First-principles data

clean (110) surface of tungsten, surface W atom (bonded to 10 W, and to O of the adsorbate; 0.1 Å above the adsorbate-free surface's top heavy atom) beside reacted AlMe2(OiPr) (split into C4H10AlO (on W) and CH3 (on W)), surface concentration Γ = 0.88 nm⁻² by PBEsol ΔSCF on r2SCAN+rVV10 geometries (remark: its lab check passed, but had no case like this; other products may be lower) → core-level W 4f7/2 binding energy (from the Fermi level, calibrated to one measured line) 31.51 eV, core-level W 4f7/2 binding-energy shift (relative to the substrate's own line) 0.12 eV
low-cristobalite SiO2 (101) facet terminated by single silanols at 4.9/nm², W atom (in C10H24N3W; bonded to 3 N, and to O of the surface) of the adsorbed product of the step O-H* + W(NtBu)2(NMe2)2 → O-W(NtBu)2(NMe2)* + HNMe2, surface concentration Γ = 0.61 nm⁻² by PBEsol ΔSCF on r2SCAN+rVV10 geometries (remark: its lab check passed, but had no case like this; its calibration, in a metal, may not carry over; the product may have lower forms; less sure for a transition metal in a compound) → core-level W 4f7/2 binding energy (from the vacuum level of the adsorbate-free surface, calibrated to one measured line) 38.72 eV